First-principles data

the gas-phase oxidative addition RhH(PF3)3 + SiH2Cl2 → RhH2(SiHCl2)(PF3)3
functional: ωB97X-D3(BJ)
Hirshfeld (stockholder) charge of rhodium in the product: 0.03 e

the gas-phase oxidative addition RhH(PF3)3 + NH3 → RhH2(NH2)(PF3)3
functional: ωB97X-D3(BJ)
remark: a species has a lower, rearranged form; a species is a high-lying triplet, not what would really form
Hirshfeld (stockholder) charge of rhodium in the product: 0.04 e